Formula & Symmetry & experiment & Method & Result \\
\hline
Ga4P2AsSb & P3m1 & - & GFN1-xTB (tight binding) & single-crystal elastic constant C44 23.06 GPa; Poisson's ratio νH in the Hill approximation 0.307; empirically predicted hardness HV 4.178 GPa; speed of sound (longitudinal, polycrystalline) 4.652 km s⁻¹; polycrystalline shear wave velocity 2.457 km s⁻¹; elastic Debye temperature θD 282.2 K \\
trigonal Al₂Rh₂Sn & P3̄m1 & - & PET-OMat-S (machine-learned potential) & single-crystal elastic constant C44 41.09 GPa; Poisson's ratio νH in the Hill approximation 0.335; speed of sound (longitudinal, polycrystalline) 5.241 km s⁻¹; polycrystalline shear wave velocity 2.611 km s⁻¹; elastic Debye temperature θD 338.0 K \\
rhombohedral GeMgO₃ & R32 & GeMgO3 (ilmenite structure, R-3): longitudinal speed of sound = 7.97 km/s (polycrystal), transverse speed of sound = 4.21 km/s (polycrystal) & rigid-ion Morse (force field) & single-crystal elastic constant C44 87.86 GPa; Poisson's ratio νH in the Hill approximation 0.289; speed of sound (longitudinal, polycrystalline) 8.144 km s⁻¹; polycrystalline shear wave velocity 4.434 km s⁻¹; elastic Debye temperature θD 688.3 K \\
trigonal GaInO₆Sc₂ & P3̄m1 & - & MACE-MPA-0+D3(BJ) (machine-learned potential) & single-crystal elastic constant C44 65.58 GPa; Poisson's ratio νH in the Hill approximation 0.370; speed of sound (longitudinal, polycrystalline) 6.551 km s⁻¹; polycrystalline shear wave velocity 2.980 km s⁻¹; elastic Debye temperature θD 432.6 K \\
tetragonal Hf₃IrRu₂ & P4/mmm & - & SevenNet-l3i5 (machine-learned potential) & single-crystal elastic constant C44 40.96 GPa; Poisson's ratio νH in the Hill approximation 0.438; speed of sound (longitudinal, polycrystalline) 4.110 km s⁻¹; polycrystalline shear wave velocity 1.368 km s⁻¹; elastic Debye temperature θD 179.2 K \\
RhSc2AlS6 & R-3 & - & PET-OMat-S (machine-learned potential) & single-crystal elastic constant C44 37.37 GPa; maximum zone-centre phonon frequency ω_max of the modelled cell 335.7 cm^-1; enthalpy of mixing ΔH_mix from the R3̄ end members RhAl₃S₆ and RhSc₃S₆ 32.38 meV per atom; Poisson's ratio νH in the Hill approximation 0.301; speed of sound (longitudinal, polycrystalline) 5.567 km s⁻¹; polycrystalline shear wave velocity 2.969 km s⁻¹ \\
trigonal Cl₃Li₆N & P3̄m1 & - & MACE-MPA-0 (machine-learned potential) & single-crystal elastic constant C44 16.79 GPa; Poisson's ratio νH in the Hill approximation 0.220; speed of sound (longitudinal, polycrystalline) 5.866 km s⁻¹; polycrystalline shear wave velocity 3.513 km s⁻¹; elastic Debye temperature θD 476.5 K \\
trigonal CdMg₄O₆Zn & P3̄m1 & - & PET-OMat-S (machine-learned potential) & single-crystal elastic constant C44 57.12 GPa; Poisson's ratio νH in the Hill approximation 0.281; speed of sound (longitudinal, polycrystalline) 7.008 km s⁻¹; polycrystalline shear wave velocity 3.871 km s⁻¹; elastic Debye temperature θD 588.5 K \\
HfCu2Zn & P4/mmm & - & PET-MAD-S 1.6 (machine-learned potential) & single-crystal elastic constant C44 68.77 GPa; Poisson's ratio νH in the Hill approximation 0.341; speed of sound (longitudinal, polycrystalline) 4.156 km s⁻¹; polycrystalline shear wave velocity 2.044 km s⁻¹; elastic Debye temperature θD 277.6 K \\
WAlN2 & P3m1 & - & PET-MAD-S 1.6 (machine-learned potential) & single-crystal elastic constant C44 106.3 GPa; Poisson's ratio νH in the Hill approximation 0.268; speed of sound (longitudinal, polycrystalline) 6.865 km s⁻¹; polycrystalline shear wave velocity 3.865 km s⁻¹; elastic Debye temperature θD 575.0 K \\
LiHfPtAl & F-43m & - & HSE06 & single-crystal elastic constant C44 121.2 GPa; Poisson's ratio νH in the Hill approximation 0.247; speed of sound (longitudinal, polycrystalline) 4.973 km s⁻¹; polycrystalline shear wave velocity 2.882 km s⁻¹; elastic Debye temperature θD 382.8 K \\
tetragonal Cs₄CuO₂RbS & P4/mmm & - & MACE-MPA-0 (machine-learned potential) & single-crystal elastic constant C44 3.87 GPa; Poisson's ratio νH in the Hill approximation 0.338; speed of sound (longitudinal, polycrystalline) 2.894 km s⁻¹; polycrystalline shear wave velocity 1.431 km s⁻¹; elastic Debye temperature θD 145.7 K \\
cubic AuCuZnZr & F4̄3m & - & PBEsol & single-crystal elastic constant C44 44.91 GPa; isotropically averaged Drude plasma energy 4.169 eV; orientationally averaged ρλ figure of merit 16.17 10⁻¹⁶ Ω m²; Poisson's ratio νH in the Hill approximation 0.416; speed of sound (longitudinal, polycrystalline) 4.072 km s⁻¹; polycrystalline shear wave velocity 1.542 km s⁻¹ \\
trigonal AsGa₆N₄P & P3m1 & - & PBEsol & single-crystal elastic constant C44 53.83 GPa; Poisson's ratio νH in the Hill approximation 0.274; empirically predicted hardness HV 9.954 GPa; speed of sound (longitudinal, polycrystalline) 6.142 km s⁻¹; polycrystalline shear wave velocity 3.425 km s⁻¹; elastic Debye temperature θD 467.9 K \\
tetragonal SiZn₂Zr & P4/mmm & - & PET-OMat-S (machine-learned potential) & single-crystal elastic constant C44 59.81 GPa; Poisson's ratio νH in the Hill approximation 0.260; speed of sound (longitudinal, polycrystalline) 5.183 km s⁻¹; polycrystalline shear wave velocity 2.952 km s⁻¹; elastic Debye temperature θD 386.6 K \\
hexagonal PPdTi & P6̄2m & - & PET-OMat-S (machine-learned potential) & single-crystal elastic constant C44 84.82 GPa; Poisson's ratio νH in the Hill approximation 0.334; speed of sound (longitudinal, polycrystalline) 5.790 km s⁻¹; polycrystalline shear wave velocity 2.893 km s⁻¹; elastic Debye temperature θD 395.8 K \\